First-principles data

Neutral antisite Ni on the Gd sublattice in GdNi2O4 in I4_1/a, no. 88 (simulation box of 28 atoms) was studied in HSE, where its net spin moment of the cell equals 28 μB and its largest spin moment on one atom equals 6.953 μB.
A neutral V vacancy in Al2V2O7 in C2/c (44-atom cell) was studied in r²SCAN, where its net spin moment of the cell equals 3 μB and its largest spin moment on one atom equals 0.897 μB.